Computed values

crystal  symmetry  system  method  remark  surface energy per unit area [J/m²]
Bi2OSe2 (100) surface  P4/nmm, No. 129  8.1 Å film  DFT (r2SCAN)  doubtful: it includes the strain energy of another functional's geometry  0.33